Calculated properties

Formula; Space group; System; Functional; Result
orthorhombic La3B2; Cmmm, no. 65; -; DFT (r2SCAN); "density 5.84 g cm⁻³; energy of cohesion 4.98 eV atom⁻¹; DOS at E_F 0.81 per eV per atom"
triclinic Sr3Y2Sb4; P1, no. 1; -; DFT (r2SCAN); E_f -1.3 eV atom⁻¹
triclinic BaSnMoO6; P-1, no. 2; without spin polarization; DFT (r2SCAN); "density 5.54 g cm⁻³; energy of cohesion 5.48 eV atom⁻¹"
(10-12) trigonal ordered Zr0.25Ti0.75Mn2 surface; P3m1, no. 156; without spin polarization; DFT (PBEsol); specific surface energy 3.2 J m⁻²
monoclinic Lu2BeO4; C2/m, no. 12; -; a learned potential, at 300 K with vibrations, on a structure that the potential relaxed and DFT didn't; finite-temperature volume V at 300 K (MLIP, vibrations included) 9.91 Å3/atom
(100) orthorhombic Y6Fe3Ni surface; Amm2, no. 38; -; DFT (r2SCAN); specific surface energy 1.2 J m⁻²
Ga3Br5; C2/m; -; r2SCAN+rVV10; "density 4.13 g cm⁻³; decomposition energy ΔE_d (compound minus competing phases) 18 meV per atom; energy of cohesion 2.83 eV atom⁻¹"
Fe4Ti3O12; P1; -; r2SCAN+U; cell volume per atom 12 Å3/atom